Simulation summary

| Crystal | Symmetry | System | Method | Result | experiment |
|---|---|---|---|---|---|
| 3R-TaSe2 | R3m | +4.5% shear strain between [1-100] and [11-20] | r2SCAN+D3(BJ) | min. optical phonon freq. at Γ (imag. as negative) 139.7 cm-1 | - |
| Ca2Rh | I4/mmm | - | PBEsol | min. optical phonon freq. at Γ (imag. as negative) 104.5 cm-1; ab-plane electron-phonon resistivity at room temperature 5.540 micro-ohm cm; c-axis electron-phonon resistivity at room temperature 5.419 micro-ohm cm; electron-phonon coupling constant λ 0.113; electron mean free path at room temperature 27.15 nm | - |
| Ga5As4Sb | Imm2 | keeping the Al5As4Sb lattice | GFN1-xTB (tight binding) | min. optical phonon freq. at Γ (imag. as negative) -30.63 cm-1 | - |
| AgNi2AlO4 | I-42m | +2.4% biaxial strain in the (110) plane, other dimensions held | PBEsol | min. optical phonon freq. at Γ (imag. as negative) 61.04 cm-1 | - |
| La2GeMoO8 | I-4 | - | PBEsol | min. optical phonon freq. at Γ (imag. as negative) 65.90 cm-1; ⟨ε_∞⟩ 4.750; orientationally averaged refractive index in the long-wavelength limit 2.179; birefringence (n_e − n_o) -0.051 | - |
| Hf4AsN2S | P-6m2 | - | PET-OMat-S (machine-learned potential) | min. optical phonon freq. at Γ (imag. as negative) 76.14 cm-1 | - |
| In4GaSb5 | Imm2 | - | r2SCAN | min. optical phonon freq. at Γ (imag. as negative) 37.82 cm-1; average κ_L at room temperature 10.70 W/mK; mean κ_lat of the monoisotopic crystal at room temperature 10.76 W/mK | - |
| RbNa2LaI6 | R3 | - | r2SCAN | min. optical phonon freq. at Γ (imag. as negative) 28.51 cm-1; ⟨ε_∞⟩ 3.203; orientationally averaged refractive index in the long-wavelength limit 1.790; birefringence (n_e − n_o) -0.002 | - |
| KZn2BO3Cl2 | R32 | (0001) biaxial strain, ε_∥ = +1.5%, ε_⊥ = 0 | PBE0 | min. optical phonon freq. at Γ (imag. as negative) 48.56 cm-1 | - |
| Co2RhNi3Mg6 | Immm | - | PET-MAD-S 1.6 (machine-learned potential) | min. optical phonon freq. at Γ (imag. as negative) 70.76 cm-1 | - |
| AgNiZn2 | P4/mmm | - | PET-OMat-S (machine-learned potential) | min. optical phonon freq. at Γ (imag. as negative) 108.9 cm-1 | - |
| Al2NP | P3m1 | -1% (0001) biaxial strain | r2SCAN | min. optical phonon freq. at Γ (imag. as negative) 86.88 cm-1 | - |
| Rb2AgBi | Cmcm | - | PBEsol | min. optical phonon freq. at Γ (imag. as negative) 26.01 cm-1 | - |
| In2Ga5AlAs8 | P3m1 | - | PET-MAD-S 1.6 (machine-learned potential) | min. optical phonon freq. at Γ (imag. as negative) 27.19 cm-1; average κ_L at room temperature 16.65 W/mK; lattice thermal conductivity perpendicular to the c axis at room temperature 20.10 W/mK; lattice contribution to the c-axis thermal conductivity at room temperature 9.743 W/mK; mean κ_lat of the monoisotopic crystal at room temperature 16.86 W/mK | - |
| MgZn2Te3 | Cmc2_1 | - | MACE-MPA-0 (machine-learned potential) | min. optical phonon freq. at Γ (imag. as negative) 40.67 cm-1 | - |
| TiMo3CN | Imm2 | - | SevenNet-0 (machine-learned potential) | min. optical phonon freq. at Γ (imag. as negative) 93.90 cm-1 | - |
| Ti6SnTe2 | P-62m | - | PET-OMat-S (machine-learned potential) | min. optical phonon freq. at Γ (imag. as negative) 74.57 cm-1 | - |
| PdSe2F | C222_1 | - | MACE-MPA-0 (machine-learned potential) | min. optical phonon freq. at Γ (imag. as negative) 40.60 cm-1 | - |
| CaSn2O5 | Cmcm | - | PBEsol | min. optical phonon freq. at Γ (imag. as negative) 74.26 cm-1 | - |
| B2PAs | I-42d | uniaxial [110] strain of -4.5% | r2SCAN | min. optical phonon freq. at Γ (imag. as negative) 223.5 cm-1 | - |
| TaNb2Mo2Rh | I4mm | P = 16 GPa | PET-OMAD-S (machine-learned potential) | min. optical phonon freq. at Γ (imag. as negative) 81.90 cm-1 | - |
| TiNbWAl9 | Fmm2 | - | PET-OMAD-S (machine-learned potential) | min. optical phonon freq. at Γ (imag. as negative) 79.10 cm-1 | - |
| LiNbO3-type MgTiO3 | - | +2% [11-20] uniaxial strain, lateral dimensions fixed | r2SCAN | min. optical phonon freq. at Γ (imag. as negative) 241.5 cm-1; ⟨ε_∞⟩ 4.676; orientationally averaged refractive index in the long-wavelength limit 2.163 | unstrained MgTiO3 (geikielite (hexagonal), R-3): refractive index = 2.19 (mean index) |
| Eu2PdCuP2 | P-6m2 | - | HSE06 | min. optical phonon freq. at Γ (imag. as negative) 71.77 cm-1 | - |